Compound	Symmetry	Case	Functional	Result
Mn2P2As3BrCl2	Cm	-	rev-vdW-DF2	magnetization M 0.87 μB per atom
CoPtGeSi	P21	(100) facet, 4.8 Å thick film	DFT (PBEsol)	E_vac − EF 4.86 eV